Calculated properties

Task: estimate the hybrid DFT (HSE06) result for monoclinic YbLi2GeOS3 in Cm, #8.
Answer: theoretical band gap 2.38 eV

Q: What does DFT (r2SCAN) give for cubic RuAgF6 in F-43m, #216?
A: The electron density of states mass is 8.4 m_e, the effective density of conduction states at 300 K is 6.2e+20 per cm³, the distance to the next conduction band of its spin is 0.02 eV, the hole mass is 6.6 m_e, the hole density of states mass is 5.6 m_e and the effective density of valence states at 300 K is 3.3e+20 per cm³.

Q: What does r²SCAN+SOC give for triclinic C20H10F2N2O2 in P-1, #2?
A: The valence spin splitting is 0.00 meV, the valence spin splitting coefficient α is 0.00 eV Å, the conduction spin splitting is 0.00 meV and the conduction spin splitting coefficient α is 0.00 eV Å.

Task: estimate the DFT (r2SCAN) result for orthorhombic NiY2Ge4 in Amm2, #38.
Answer: absorption of a small sphere in water (400 to 700 nm) 14 μm²/μm³ and absorption of a small sphere in water (700 to 1350 nm) 6.3 μm²/μm³

Q: What does r²SCAN+rVV10 give for orthorhombic HfGeSe4 in Cmc21, #36?
A: The formation energy is -0.88 eV/atom.

Q: What does r²SCAN+U give for monoclinic IrCu2Na3O6 in C2/m, #12?
A: The nearest neighbours (Ir–O) is 1.96 Å, the nearest neighbours (Cu–O) is 2.01 Å and the nearest neighbours (Na–O) is 2.31 Å.

Task: estimate the r²SCAN+rVV10 result for Na3VSe4 in P-43m.
Answer: distance to the next valence band 0.00 eV

Q: What does DFT (r2SCAN) give for trigonal NbTiLaO6 in P-31c, #163?
A: The theoretical least direct gap is 3.92 eV.